First-principles data

Q: What does r²SCAN-D4//ωB97X-D3(BJ) give for the entrance-channel complex of the gas-phase MoCl5 + Si(OH)(OSiH3)3 → Mo(OH)Cl4 + SiCl(OSiH3)3 reaction (doublet; second reactant: a molecular model of a lone silanol; surface modeled: silica) (remark: not checked against measurements)?
A: The enthalpy change from the free reactants at 298 K is -67.3 kJ mol⁻¹.

Task: estimate the PBEsol on HSE06 geometries result for substitutional La on the Al site in α-Al2O3 (charge +1, spin 1/2, about C1 symmetry, nucleus: Al with 6 O at 1.84 to 1.98 Å, 1.88 Å from the atom with the most spin).
Answer: aluminum-27 nuclear quadrupole coupling eQV_zz/h 1.59 MHz and spin density integrated over the atom's Voronoi cell -0.003 electrons

Q: What does a collision-limit estimate on r²SCAN-D4//PBE0-D3(BJ) give for the gas-phase reaction Hf(NiPr2)4 → Hf(NiPr2)3 + NiPr2 (remark: not checked against measurements; the functionals disagree widely)?
A: The log10 of an upper bound on the high-pressure rate constant in s⁻¹ at 200 °C is -13.4, the log10 of an upper bound on the high-pressure rate constant in s⁻¹ at 300 °C is -7.3 and the log10 of an upper bound on the high-pressure rate constant in s⁻¹ at 400 °C is -3.0.

Task: estimate the r²SCAN on HSE06 geometries result for substitutional Fe on the Si site in 4H-CSi (No. 186) (4H polytype, charge -2, spin 2, on the hexagonal site of Si, about Cs symmetry, nucleus: Si with 4 C at 1.82 to 1.91 Å, 3.07 Å from the atom with the most spin, mean of 2 alike, the lower in isotropic coupling's size of 2 such) (remark: sensitive to the k-mesh; the isotropic part lacks core polarization).
Answer: Si-29 contact hyperfine constant -2.50 MHz and ²⁹Si anisotropic HFCC A_aniso (A∥ = A_iso + 2A_aniso) -0.48 MHz

Q: What does r²SCAN give for an O atom (bonded to 1 Ga and 3 Zn; 3.07 Å from the defect) at interstitial H (charge -1; as a hydroxyl; nearest metals Ga at 2.6 Å, Ga at 2.6 Å, Zn at 3.1 Å, Zn at 3.1 Å and Zn at 3.2 Å) in amorphous InGaZnO4 quenched at 3 K/ps (remark: not checked against measurements; a learned potential made the glass; metals trap two of the electrons, and in HSE06 such forms are almost never as stable as charge +1; includes a lasting rearrangement of the glass; without the cell's charged background, about 0.2 eV higher per unit of positive charge; with the core hole its sign may differ)?
A: The initial-state O 1s core-level binding energy shift relative to the O average in the defect-free film is 0.36 eV and the initial-state O 1s core-level shift (CLS) from the same atom's binding energy in the pristine structure is 0.00 eV.

Q: What does HSE06 give for interstitial H next to interstitial O in HfZrO4 (Pc) (polar orthorhombic phase, Hf and Zr in alternate (001) planes, charge 0, spin 1/2, about C1 symmetry, nucleus: O with 2 O at 2.05 to 2.30 Å, 2 Hf at 2.08 to 2.13 Å and 1 Zr at 2.23 Å, part of the defect and with the most spin) (remark: this charge is never the stable one)?
A: The a_iso(¹⁷O) is -54.9 MHz, the anisotropic ¹⁷O hyperfine coupling constant b (A∥ = a + 2b) is -91.3 MHz, the e²qQ/h for ¹⁷O is -8.39 MHz, the electric field gradient asymmetry parameter is 0.11, the spin density integrated over the atom's Voronoi cell is 0.561 electrons and the integrated s spin density inside the atomic PAW sphere is 0.011 electrons.

Q: What does r²SCAN give for Cl at the Σ5 twist boundary on the (001) plane of bcc Mo (1.01 solute atoms per nm²) (remark: this method missed its lab check)?
A: The segregation energy at the most favorable segregation site, referenced to the lowest-energy bulk Mo site (negative means segregation is favorable) is -2.18 eV.

Q: What does r²SCAN+rVV10 give for In-doped wurtzite AlN with In on 8.33% of cation sites ((0001) film at -3% biaxial strain, one quasi-random Al44In4N48 cell)?
A: The crystal density is 3.905 g/cm³, the effective polar phonon frequency perpendicular to c is 701 cm⁻¹ and the effective IR-active phonon frequency for E ∥ c is 646 cm⁻¹.